At the DFT-PBEsol level, the (101) surface of Ti3Pd2 in P4/mmm (8.4 Å film) shows a work function of 4.07 eV.
At the DFT-r2SCAN level, a neutral O interstitial in Ca2Ag4ZnAl3 in P-4m2 (30-atom cell, from the pure elements) shows a formation energy of -3.79 eV.
At the MACE-MPA-0 (machine-learned potential) level, the (110) surface of W5V3 in P4/mmm (thickness t = 6.5 Å) shows a surface energy of 3.07 J/m2.
At the PBEsol+DMFT level, the (11-20) surface of PdGaO2 in R-3m (4.4 Å film) shows a calculated band gap of 0.00 eV.
According to DFT-PBEsol, Pd5La2Ge2 in P4/mmm has a density of states within about 0.4 eV of the Fermi level of 0.479 states/eV per atom.
According to DFT-r2SCAN, NbTaY2O8 in P1 has a lattice constant a of 3.971 Å, a lattice constant b of 7.029 Å and a lattice constant c of 7.130 Å.
According to DFT-HSE06, a sheet of MnGeS4 in C2/m (1L nanosheet) (remark: doubtful) has an electron affinity of 6.25 eV.
At the DFT-HSE06 level, the point defect V_Mo^0 (site 5 of 7) in Mo13Nb3 in Amm2 (in the molybdenum-rich limit, using a cell of 32 atoms) (remark: doubtful: it includes the strain energy of another functional's geometry) shows a formation energy of 3.91 eV.
According to r²SCAN+D3(BJ), AlIn4N5 in Cm has a volume of 14.3 Å³/atom.
At the DFT-PBEsol level, hexagonal vanadium disilicide shows a density of states within about 0.2 eV of the Fermi level of 0.587 states/eV per atom.
According to DFT-PBEsol, BeLiNaGeSe4 in I-4 has an elastic Debye temperature of 220.1 K.
As measured, CdSe (phase not stated) has a band gap of 1.74 eV (direct, approximate). According to TASK, CdSe in Pmmn has a calculated widest gap near the Fermi level of 2.024 eV and a calculated gap between filled and empty levels of 2.024 eV.
At the SevenNet-l3i5 (machine-learned potential) level, Zn2Mg2Cu4Au in Imm2 shows a shear modulus (Hill average) of 23.07 GPa, a Young's modulus (Hill average) of 63.99 GPa, a highest zone-centre vibration of the computed cell of 304.6 cm⁻¹, an energy of mixing from AuCu4Zn4 and AuCu4Mg4 in the I4/mmm structure of -29.87 meV/atom, a Poisson's ratio (Hill average) of 0.387 and a longitudinal speed of sound in a polycrystal of 3.946 km/s.
At the MACE-MPA-0 (machine-learned potential) level, the (100) surface of FeNb5 in Cmmm (thickness t = 4.5 Å) shows a surface energy of 1.93 J/m2.
According to evGW0@r²SCAN, FeTlF6 in R-3 has a calculated widest gap near the Fermi level of 5.083 eV and a calculated gap between filled and empty levels of 5.083 eV.
At the DFT-PBEsol level, the (110) surface of YMg4Ca5 in P4/mmm (thickness t = 10.9 Å) shows a surface energy of 0.62 J/m2.
At the DFT-PBEsol level, the point defect Li_W in tungsten diphosphide (WP2) in Cmc21 (12.5% Li doping) shows a density of states within about 0.4 eV of the Fermi level of 0.238 states/eV per atom.
According to DFT-r2SCAN, the (101) surface of Ta4HfSi3 in I4/mcm (thickness t = 6.8 Å) has a work function of 3.97 eV.
According to DFT-r2SCAN, the point defect Cu_Cd (site 4 of 4) in HgCd4SeTe4 in P1 (site fraction 1/12) has a calculated widest gap near the Fermi level of 0.543 eV and a calculated gap between filled and empty levels of 0.000 eV.
Experiment gives undoped ZnTiO3 (R-3) a band gap of 3.1 eV. At the HLE16 level, the point defect Ge_Ti in LN-type zinc metatitanate (site fraction 1/8) shows a calculated widest gap near the Fermi level of 2.771 eV and a calculated gap between filled and empty levels of 2.771 eV.
According to DFT-PBEsol, Sr2TiRuO6 in P4/mmm has a calculated band gap of 0.00 eV.
At the DFT-r2SCAN level, the (110) surface of IrZrScMg in F-43m (thickness t = 9.4 Å) shows a work function of 3.95 eV.
At the DFT-r2SCAN level, CdCu2SiS2Te2 in C2 shows a lattice constant a of 12.28 Å, a lattice constant b of 5.807 Å and a lattice constant c of 5.794 Å.
At the DFT-HSE06 level, a (001) film of In2Hf (ca. 13 Å thick, outermost indium exchanged for gallium) shows a calculated band gap of 0.00 eV.